Computed values

DD-RSH-CAM predicts that Ti-site vanadium in rhombohedral barium titanium oxide (#160) (remark: the carriers may be the host's own; a charge may not be stable; a further charge may be stable; this method missed its lab check) has a lowest stable net charge of -3 e. PBEsol on HSE06 geometries predicts that the Ti-Al pair (Ti_Si–Al_Si) in β-silicon nitride (charge 0, spin 1/2, about C1 symmetry, nucleus: Ti with 4 N at 1.83 to 1.89 Å, part of the defect, 4.48 Å from the atom with the most spin) has a spin-up minus spin-down electron count in the atom's Voronoi cell of -0.002 electrons.